DFT results

CuAlSiSe<sub>4</sub> [I-4], biaxial ε<sub>∥</sub> = -1.5%, (001) plane
functional: B3LYP
calculated direct band gap: 3.187 eV

Hf3Ru3BiAsP [P-6]
functional: DFT (PBE)
DOS near E<sub>F</sub> (about ±0.2 eV): 0.454 states/eV per atom

CoPt2Cu [I-4m2]
functional: SevenNet-l3i5 (machine-learned potential)
cell volume per atom: 13.7 Å3/atom

Ti<sub>2</sub>NbCAs<sub>2</sub> [P3m1]
functional: SevenNet-l3i5 (machine-learned potential)
remark: without LO-TO splitting
highest Γ-point phonon frequency: 540 cm-1